First-principles data

When tetratitanium heptoxide [P1, #1] is calculated with r2SCAN+U, the isochoric specific heat at 298 K is 0.679 J/(g K).
When Sr5Bi3F [I4/mcm, #140] is calculated with r2SCAN+rVV10, the isochoric specific heat at 298 K is 0.201 J/(g K).
When GdWO4Cl [C2/m, #12] is calculated with r2SCAN, the isochoric specific heat at 298 K is 0.314 J/(g K).
We ran r2SCAN+U on SrMn2F6 [C2/m, #12] and found that its isochoric specific heat at 298 K is 0.639 J/(g K).